DFT results

When strontium manganate(VI) [P2$_{1}$/c] is calculated with r²SCAN, the shear elastic modulus is 28 GPa and the modulus of elasticity in tension is 72 GPa.
We ran r2SCAN, against HSE06's band edges on an As-for-Se substitution (As$_\text{Se}$) in GaRbSSe$_{3}$Zn$_{2}$ [C2/c] and found that its energy of the defect's acceptor level (E$_{VBM}$ = 0) is 1.19 eV, its depth of the defect's deepest level from the nearer band edge is 1.19 eV and its classical energy barrier to non-radiative capture at the defect is 0.61 eV.